According to detailed balance with unit sticking on rev-vdW-DF2, adsorbed SiH$_{3}$Br on Mo(110) (remark: this method missed its lab check on binding energies; some starts fell apart, so it may be short-lived) has a log₁₀ of the desorption rate coefficient in s⁻¹ at 200 °C of -10.7, a log₁₀ of the desorption rate coefficient in s⁻¹ at 300 °C of -6.0 and a log₁₀ of the desorption rate coefficient in s⁻¹ at 400 °C of -2.7.